First-principles data

Formula	Symmetry	System	Theory	Result
ordered In0.125Ga0.875S	P3m1, trigonal	-	PBE+D3(BJ)	directionally averaged hole effective mass (harmonic mean) 0.392 m_e
Sn6S3SeTe2	C2/m, monoclinic	-	r2SCAN	⟨d⟩ from the Sn site to its 6 NNs 3.033 angstrom
ordered Ba0.5Sr0.5Pt5	P6/mmm, hexagonal	ε_biax = +2% in the (0001) plane, all other strains zero	PBE	average nearest-neighbor distance ⟨dNN⟩ 2.816 angstrom; minimum distance from Ba to its nearest neighbors 3.261 angstrom; longest Ba–neighbour distance in the first coordination sphere 3.581 angstrom
SnBi intermetallic	Cmce, orthorhombic	-0.75% strain applied along the [010] axis	PBE	cell volume per atom 30 Å^3/atom